Calculated properties

* α-cristobalite SiO2(101) with 4.9 single silanols per nm², C atom (in C10H25HfN2O; bonded to 3 H and N; C-N 1.45 Å) of the adsorbed product of the step O-Hf(NEtMe)3* + tBuOH → O-Hf(NEtMe)2(OtBu)* + HNEtMe (earlier: Hf(NEtMe)4 binds at O-H and loses NEtMe as HNEtMe), coverage 0.61 per nm²: r2SCAN ΔSCF on r2SCAN+rVV10 geometries (remark: not checked against measurements; the product may have lower forms) C 1s CLS referenced to C bonded to 3 H and N in free Hf(NMeEt)4, average of 4 like atoms 0.13 eV, initial state contribution to the C 1s XPS shift relative to C bonded to 3 H and N in Hf(NEtMe)4 vapour, mean of 4 such atoms 0.59 eV, final-state part of the C 1s binding-energy shift vs. the mean of 4 C atoms bonded to 3 H and N in gas-phase Hf(NEtMe)4 -0.46 eV
* clean In₂O₃(111) (bixbyite, space group Ia-3), C atom (bonded to 2 O and C, and to O of the surface) of intact adsorbed acetic acid, adsorbed at a surface density of 0.56 × 10¹⁴ per cm²: PBEsol ΔSCF on r2SCAN+rVV10 geometries (remark: not checked against measurements; at best metastable, as a reacted form is lower) C 1s core-electron binding energy shift (ΔCEBE) relative to C bound to 2 O and C in an isolated AcOH molecule -1.93 eV
* bare amorphous HfO2, C atom (in C3H9Si; bonded to 3 H and Si; C-Si 1.90 Å) of reacted SiMe3Cl (split into C3H9Si (on O) and Cl (on Hf)), coverage 0.84 per nm²: HSE06 ΔSCF on r2SCAN+rVV10 geometries (remark: not checked against measurements; one small patch, and a learned potential made the glass; other products may be lower) C 1s core-level shift with respect to C bound to 3 H and Si in gaseous trimethylchlorosilane -0.55 eV
* hydroxylated wurtzite ZnO(0001) (5.6 bridging OH/nm²), C atom (bonded to O, and to O and Zn of the surface) of intact adsorbed CO, adsorbed at a surface density of 0.92 × 10¹⁴ per cm²: HSE06 ΔSCF on r2SCAN+rVV10 geometries (remark: not checked against measurements; the slab has an unscreened polarization field; a bond of the surface opens) C 1s core-electron binding energy shift (ΔCEBE) relative to C bound to O in an isolated CO molecule -6.38 eV
* hydroxylated α-Al₂O₃(0001) surface with 15.3 bridging OH groups per nm², C atom (in a molecule with no bond to the surface; bonded to H and 2 C; one of 5 alike) of intact adsorbed PhSH, adsorbed at a surface density of 0.73 × 10¹⁴ per cm²: PBEsol ΔSCF on r2SCAN+rVV10 geometries (remark: not checked against measurements) core-level C 1s binding-energy shift (relative to C bonded to H and 2 C in gaseous PhSH, a mean over 5 such atoms) -0.91 eV
* fluorinated (110) face of rutile-phase TiO₂ carrying 5.2 terminal and 5.2 bridging fluorine atoms per square nanometer, C atom (bonded to 3 H and O) of intact adsorbed MeOH, adsorbed at a surface density of 0.87 × 10¹⁴ per cm²: PBEsol ΔSCF on r2SCAN+rVV10 geometries (remark: not checked against measurements; one of several forms of this termination; the surface is metastable, as it has a lower form) C 1s binding energy shift relative to C bonded to 3 H and O in gas-phase methanol 0.31 eV
* adsorbate-free Al(111), C atom (bonded to H, O and 2 C) of intact adsorbed AlMe2(OiPr), adsorbed at a surface density of 0.91 × 10¹⁴ per cm²: RPBE ΔSCF on r2SCAN+rVV10 geometries (remark: not checked against measurements) core-level C 1s binding-energy shift (relative to C bonded to H, O and 2 C in gaseous AlMe2(OiPr), after adding the adsorbate-free surface's work function) -1.16 eV
* pristine (0001) facet of β-phase Si₃N₄, C atom (bonded to 3 H and C; 2.0 Å above the adsorbate-free surface's top heavy atom; one of 2 alike) of intact adsorbed AlEt3, adsorbed at a surface density of 0.67 × 10¹⁴ per cm²: PBEsol ΔSCF on r2SCAN+rVV10 geometries (remark: not checked against measurements; the surface is metastable, as it has a lower form; at best metastable, as a reacted form is lower) shift in carbon 1s binding energy from that of carbon bonded to 3 H and one C in the gas-phase AlEt3 monomer 0.46 eV
* hydroxylated monoclinic ZrO₂(-111) surface (4.5 bridging OH/nm²), C atom (in C3H9NOZr; bonded to 3 H and N) of the adsorbed product of the step (O)2Zr(NEtMe)2* + H2O → (O)2Zr(NEtMe)(OH)* + HNEtMe (earlier: Zr(NEtMe)4 binds at O-H and loses NEtMe as HNEtMe, then the grafted group loses NEtMe as HNEtMe to another O-H), adsorbed at a surface density of 0.75 × 10¹⁴ per cm²: PBEsol ΔSCF on r2SCAN+rVV10 geometries (remark: not checked against measurements; the product may have lower forms) C 1s core-level shift (CLS) vs. gas-phase Zr(NEtMe)4 C bonded to 3 H and N, mean of 4 alike atoms -0.47 eV
* bare Co(0001), C atom (bonded to H and 2 C) of intact adsorbed PhSH, coverage 1.19 per nm²: RPBE ΔSCF on r2SCAN+rVV10 geometries (remark: not checked against measurements; at best metastable, as a reacted form is lower) core-level C 1s binding-energy shift (relative to C bonded to H and 2 C in gaseous PhSH, 1.39 and 1.39 Å from its heavy neighbours, after adding the adsorbate-free surface's work function) -0.54 eV
* clean (100) surface of TiN, C atom (bonded to H and 2 C; one of 4 alike) of intact adsorbed benzotriazole, adsorbed at a surface density of 0.86 × 10¹⁴ per cm²: r2SCAN ΔSCF on r2SCAN+rVV10 geometries (remark: not checked against measurements) core-level C 1s binding-energy shift (relative to C bonded to H and 2 C in gaseous benzotriazole, a mean over 4 such atoms, after adding the adsorbate-free surface's work function) -3.36 eV, initial-state part of the C 1s shift (relative to C bonded to H and 2 C in gaseous benzotriazole, a mean over 4 such atoms, after adding the adsorbate-free surface's work function) -0.39 eV, final-state (screening) part of the C 1s shift (relative to C bonded to H and 2 C in gaseous benzotriazole, a mean over 4 such atoms, after adding the adsorbate-free surface's work function) -2.97 eV
* clean (10-10) surface of AlN, C atom (bonded to 3 H and C; one of 2 alike) of intact adsorbed Ru(EtCp)2, adsorbed at a surface density of 0.59 × 10¹⁴ per cm²: PBEsol ΔSCF on r2SCAN+rVV10 geometries (remark: not checked against measurements; partly dissociated, with a bond stretched by over 18%) core-level C 1s binding-energy shift (relative to C bonded to 3 H and C in gaseous Ru(EtCp)2) 0.03 eV
* adsorbate-free Cu(111), C atom (bonded to 3 H and C; one of 6 alike) of intact adsorbed SiH2(NHtBu)2, adsorbed at a surface density of 0.67 × 10¹⁴ per cm²: RPBE ΔSCF on r2SCAN+rVV10 geometries (remark: not checked against measurements; the hole is probably overscreened in this small cell; a charge-transfer final state, so the main line may lie higher) core-level C 1s binding-energy shift (relative to C bonded to 3 H and C in gaseous SiH2(NHtBu)2, after adding the adsorbate-free surface's work function) -0.02 eV
* Ir(111) surface with a 1/4 ML (2×2) oxygen overlayer in fcc hollow sites, C atom (in C10H10Co2O4; bonded to O and Co, and to Ir of the surface) of reacted dicobalt hexacarbonyl tert-butylacetylene (split into C10H10Co2O4 (on Ir), CO (on Ir and O) and CO2 (with O from the slab, with no bond to the surface)), adsorbed at a surface density of 0.98 × 10¹⁴ per cm²: r2SCAN ΔSCF on r2SCAN+rVV10 geometries (remark: not checked against measurements; other products may be lower) core-level C 1s binding-energy shift (relative to C bonded to O and Co in gaseous CCTBA, a mean over 6 such atoms, after adding the adsorbate-free surface's work function) -1.92 eV, initial-state part of the C 1s shift (relative to C bonded to O and Co in gaseous CCTBA, a mean over 6 such atoms, after adding the adsorbate-free surface's work function) 0.91 eV, final-state (screening) part of the C 1s shift (relative to C bonded to O and Co in gaseous CCTBA, a mean over 6 such atoms, after adding the adsorbate-free surface's work function) -2.83 eV
* bare Ta(110), C atom (bonded to O and 2 C, and to Ta of the surface; one of 2 alike) of intact adsorbed hexafluoroacetylacetone (enol), coverage 0.81 per nm²: r2SCAN ΔSCF on r2SCAN+rVV10 geometries (remark: not checked against measurements) core-level C 1s binding-energy shift (relative to C bonded to O and 2 C in gaseous Hhfac, a mean over 2 such atoms, after adding the adsorbate-free surface's work function) -3.63 eV, initial-state part of the C 1s shift (relative to C bonded to O and 2 C in gaseous Hhfac, a mean over 2 such atoms, after adding the adsorbate-free surface's work function) -0.68 eV, final-state (screening) part of the C 1s shift (relative to C bonded to O and 2 C in gaseous Hhfac, a mean over 2 such atoms, after adding the adsorbate-free surface's work function) -2.95 eV
* SiO₂ on the (0001) and (000-1) surfaces of 4H-SiC, C atom (bonded to 1 H at 1.09 Å and 3 Si at 1.85 to 1.86 Å; bonded to the added H; 3.9 Å into the 4H-SiC from the interface at the Si face (0001) of 4H-SiC) at a Si vacancy with added 2 H (charge -1; spin moment 1 μB; 3.4 Å into the 4H-SiC from the interface at the Si face (0001) of 4H-SiC) in a stack: r2SCAN ΔSCF on HSE06 geometries (remark: atoms' shifts narrowly missed their lab check; one small model of the interface; the mean of any spin-split line) C 1s binding energy minus its average over interior sites of the 4H-SiC without the defect -0.51 eV
* ruthenium (0001) bearing a complete H adlayer in the fcc positions, C atom (bonded to N and 3 C; one of 2 alike) of intact adsorbed SiH2(NHtBu)2, adsorbed at a surface density of 0.63 × 10¹⁴ per cm²: r2SCAN ΔSCF on r2SCAN+rVV10 geometries (remark: not checked against measurements; at best metastable, as a reacted form is lower; a charge-transfer final state, so the main line may lie higher) core-level C 1s binding-energy shift (relative to C bonded to N and 3 C in gaseous SiH2(NHtBu)2, after adding the adsorbate-free surface's work function) -0.41 eV, final-state (screening) part of the C 1s shift (relative to C bonded to N and 3 C in gaseous SiH2(NHtBu)2, after adding the adsorbate-free surface's work function) -1.42 eV
* adsorbate-free (100) surface of Si₀.₅Ge₀.₅ with p(2×2)-ordered tilted dimers, C atom (bonded to O and 2 C, and to Ge of the surface) of intact adsorbed acetylacetone (enol), adsorbed at a surface density of 0.82 × 10¹⁴ per cm²: r2SCAN ΔSCF on r2SCAN+rVV10 geometries (remark: not checked against measurements; one random arrangement of the alloy) C 1s core-level binding energy shift ΔEB referenced to C bonded to O and 2 C in the free Hacac molecule (1.25, 1.43 and 1.50 Å from its heavy neighbors) -2.36 eV, initial-state part of the C 1s shift (relative to C bonded to O and 2 C in gaseous Hacac, 1.25, 1.43 and 1.50 Å from its heavy neighbours) 0.21 eV, final-state (screening) part of the C 1s shift (relative to C bonded to O and 2 C in gaseous Hacac, 1.25, 1.43 and 1.50 Å from its heavy neighbours) -2.57 eV
* gaseous tert-butanethiol (tBuSH), C atom (bonded to 3 C and S), isolated molecule: CCSD(T) with a fixed core hole on r2SCAN+rVV10 geometries C 1s binding energy shift relative to C bonded to 4 H in gas-phase CH₄ 0.50 eV
* 4H-SiC in P63mc, Mg on Si's site next to O on C's site, 4H polytype, charge 0, on the Si site with 4 C at 1.88 to 1.89 Å and the C site with 4 Si at 1.88 to 1.90 Å, atom: C with 3 Si at 1.80 to 1.82 Å and 1 Mg at 2.06 Å, 2.1 Å from the defect: r2SCAN ΔSCF (remark: such values missed their lab check) C 1s core-level shift relative to the same site in the perfect crystal -1.25 eV, C 1s BE shift referenced to the mean over C sites in the pristine host -1.27 eV, initial-state component of the carbon 1s XPS chemical shift, referenced to the same crystallographic site in the defect-free host -1.25 eV, core-hole screening component of the carbon 1s XPS chemical shift vs. the same crystallographic site in the defect-free crystal 0.00 eV
* bare Si(100) in the p(2×2) buckled-dimer reconstruction, C atom (bonded to 3 H and C; one of 4 alike) of intact adsorbed SiH3(NiPr2), adsorbed at a surface density of 0.85 × 10¹⁴ per cm²: PBEsol ΔSCF on r2SCAN+rVV10 geometries (remark: not checked against measurements; at best metastable, as a reacted form is lower) C 1s core-electron binding energy shift (ΔCEBE) relative to C bound to 3 H and C in an isolated SiH₃(NiPr₂) molecule -0.47 eV
* pristine (010) facet of β-phase Ga₂O₃, C atom (in C2H5; bonded to 3 H and C) of reacted AlEt3 (split into C4H10Al (on Ga and O) and C2H5 (on Ga)), adsorbed at a surface density of 0.73 × 10¹⁴ per cm²: PBEsol ΔSCF on r2SCAN+rVV10 geometries (remark: not checked against measurements; the surface is metastable, as it has a lower form; other products may be lower) shift in carbon 1s binding energy from that of carbon bonded to 3 H and one C in the gas-phase AlEt3 monomer 0.02 eV
* bare h-La₂O₃(0001), C atom (bonded to O and Mo, and to La of the surface) of intact adsorbed Mo(CO)6, adsorbed at a surface density of 0.83 × 10¹⁴ per cm²: r2SCAN ΔSCF on r2SCAN+rVV10 geometries (remark: not checked against measurements; a bond of the surface opens; a little less sure, as it converged slowly) C 1s XPS chemical shift vs. C bonded to O and Mo in gaseous molybdenum hexacarbonyl -2.46 eV, final-state (screening) part of the C 1s shift (relative to C bonded to O and Mo in gaseous hexacarbonylmolybdenum) -1.44 eV
* diamond (carbon), substitutional S atom complexed with the C self-interstitial, charge +2, atom: C with 3 C at 1.31 to 1.50 Å and 1 S at 1.73 Å, part of the defect: PBEsol ΔSCF on r2SCAN geometries (remark: such values missed their lab check; one k-point can split like atoms by about 0.3 eV) C 1s core-electron binding energy shift (ΔCEBE) relative to the pristine lattice 0.31 eV